Formula	Space group	System	Method	Compression modulus [GPa]	expt.
orthorhombic Co2 Ni1 Sn2	Pmma, no. 51	-	PET-OMat-S (machine-learned potential)	139	-
Ta6W	C2/m	-	SevenNet-l3i5 (machine-learned potential)	204	-
rhombohedral Cr2 Ni1 Se6 Ti1	R3, no. 146	-	PET-OMat-S (machine-learned potential)	72	-
tetragonal Ni2 Rh1 W1	P4/mmm, no. 123	at the lattice parameters of TaRhNi$_{2}$	PBEsol	251	-
1T-WS2	P-3m1	-	GFN1-xTB (tight binding)	64	WS2 (P63/mmc): bulk modulus = 61 GPa
tetragonal Mg1 Sn1 Te2	P4/nmm, no. 129	-	PBEsol	48	-
trigonal Ta4 W5	P-3m1, no. 164	-	HSE06	266	-
Pd6Pt	C2/m	on the lattice of Rh6Pt	GFN1-xTB (tight binding)	222	-
tetragonal Ru1 Ta1 W6	P4/mmm, no. 123	-	PBEsol	306	-
tetragonal Ag1 As1 In2 Se2	I-4m2, no. 119	-	PET-OMat-S (machine-learned potential)	45	-
trigonal Be1 Ge1 Na2 P2	P3m1, no. 156	-	PBEsol	47	-
CsCaSbCl6	P312	-	MACE-MPA-0 (machine-learned potential)	9	-